Computed values

MACE-MPA-0+D3(BJ) (machine-learned potential) gives Ga₈Te₂Se₃S₃ (P3m1) a cell volume per atom of 25.0 Å^3/atom.